Q: What does HSE06 on r2SCAN geometries give for an O atom (bonded to 1 In and 3 Ga; 2.76 Å from the defect) at an O vacancy holding one H (charge +1; as H on metal; the missing O was bonded to 3 In and 1 Zn; nearest metals In at 2.1 Å, In at 2.1 Å, In at 2.5 Å, Zn at 2.7 Å and Ga at 3.1 Å) in InGaZnO₄ (amorphous, quench rate = 3 K/ps) (remark: such values missed their lab check; a learned potential made the glass)?
A: The ¹⁷O NMR quadrupolar coupling parameter C_Q is 2.73 MHz.